Crystal & System & Method & Remark & Infrared intensity (per cell, field normal to the surface) [km/mol] \\
\hline
otherwise H-terminated Si(110) & band of the Ge-H stretch of GeH bonded to Ge and two Si (one mode per cell) at the reacting site before the step Cl* + H* → HCl(g) (at two bonded surface atoms (Ge-Cl and Ge-H)), in-plane cell area of 1.3 nm² & r²SCAN+rVV10 & not checked against measurements; this method's intensities are noisy on Si and Ge, and weak ones by twofold or more & 12 \\